{"compound": "AgIn0.267Ga0.733O2", "space_group": "R-3m, rhombohedral", "system": "random solid solution", "method": "DFT (r2SCAN)", "formation energy from the elements [eV per atom]": -1.36}
{"compound": "orthorhombic MnPt3O6", "space_group": "Cmmm, orthorhombic", "method": "DFT (r2SCAN)", "formation energy from the elements [eV per atom]": -0.94}
{"compound": "monoclinic CoAl4B2O10", "space_group": "P2_1/c, monoclinic", "method": "r²SCAN+U", "formation energy from the elements [eV per atom]": -2.95}
{"compound": "Fe0.75La0.25Pd3", "space_group": "Pm-3m", "system": "random alloy", "method": "DFT (r2SCAN)", "formation energy from the elements [eV per atom]": -0.27}
{"compound": "rhombohedral BaZn", "space_group": "R-3m, rhombohedral", "method": "r²SCAN+rVV10", "formation energy from the elements [eV per atom]": -0.18}
{"compound": "ZrGe0.5Si0.5O4", "space_group": "I41/a", "system": "random alloy", "method": "DFT (r2SCAN)", "formation energy from the elements [eV per atom]": -3.07}
{"compound": "rhombohedral ZnIn2S4", "space_group": "R3m, rhombohedral", "method": "r²SCAN+rVV10", "formation energy from the elements [eV per atom]": -0.76}
{"compound": "Sc0.5Zr0.5Ge2", "space_group": "Cmcm, orthorhombic", "system": "random solid solution", "method": "DFT (r2SCAN)", "formation energy from the elements [eV per atom]": -0.61}